Within r²SCAN, BaMg2In3 in Cmcm is found to have a hyperbolic bandwidth of 0.00 eV and an absorptive part ε2 of the interband dielectric function averaged from 800 to 2500 nm of 38.
Within r²SCAN+rVV10, AuBi2Te in R-3m is found to have a hyperbolic bandwidth of 0.00 eV and an absorptive part ε2 of the interband dielectric function averaged from 800 to 2500 nm of 39.
Within r²SCAN, SrIn5Ga in P4/mmm is found to have a hyperbolic bandwidth of 0.00 eV and an absorptive part ε2 of the interband dielectric function averaged from 800 to 2500 nm of 53.
Mg4Zn in I4/m was studied in r²SCAN, where its hyperbolic bandwidth equals 0.00 eV and its absorptive part ε2 of the interband dielectric function averaged from 800 to 2500 nm equals 72.
Within r²SCAN+rVV10, SrPdBi3 in Pmn21 is found to have a hyperbolic bandwidth of 0.00 eV and an absorptive part ε2 of the interband dielectric function averaged from 800 to 2500 nm of 34.
Within r²SCAN, MgAg2Zn in Imm2 is found to have a hyperbolic bandwidth of 0.00 eV and an absorptive part ε2 of the interband dielectric function averaged from 800 to 2500 nm of 43.
Within r²SCAN, Pd4Pt5Al4 in I4/m is found to have a hyperbolic bandwidth of 0.00 eV and an absorptive part ε2 of the interband dielectric function averaged from 800 to 2500 nm of 45.
Within r²SCAN+rVV10, Ca4Pd3Bi8 in P-4m2 is found to have a hyperbolic bandwidth of 0.00 eV and an absorptive part ε2 of the interband dielectric function averaged from 800 to 2500 nm of 49.
Within r²SCAN, Zr4PtGa3 in Pmm2 is found to have a hyperbolic bandwidth of 0.00 eV and an absorptive part ε2 of the interband dielectric function averaged from 800 to 2500 nm of 42.
CaMgRh in Pnma was studied in r²SCAN, where its hyperbolic bandwidth equals 0.00 eV and its absorptive part ε2 of the interband dielectric function averaged from 800 to 2500 nm equals 34.
LaFe2Ni3 in P6/mmm was studied in r²SCAN, where its hyperbolic bandwidth equals 0.00 eV and its absorptive part ε2 of the interband dielectric function averaged from 800 to 2500 nm equals 47.
Sr2Pd4Zn3Sn in P-4m2 was studied in r²SCAN, where its hyperbolic bandwidth equals 0.00 eV and its absorptive part ε2 of the interband dielectric function averaged from 800 to 2500 nm equals 42.
Within r²SCAN, Cu3GeSeS3 in Cm is found to have a hyperbolic bandwidth of 0.00 eV and an absorptive part ε2 of the interband dielectric function averaged from 800 to 2500 nm of 4.4.
Within r²SCAN, Zr7Rh2Pt2 in Imm2 is found to have a hyperbolic bandwidth of 0.00 eV and an absorptive part ε2 of the interband dielectric function averaged from 800 to 2500 nm of 51.
Within r²SCAN, Mg4Cu3Ag in P4/mmm is found to have a hyperbolic bandwidth of 0.00 eV and an absorptive part ε2 of the interband dielectric function averaged from 800 to 2500 nm of 16.
Within r²SCAN, Ba2MgAg2 in C2/m is found to have a hyperbolic bandwidth of 0.00 eV and an absorptive part ε2 of the interband dielectric function averaged from 800 to 2500 nm of 35.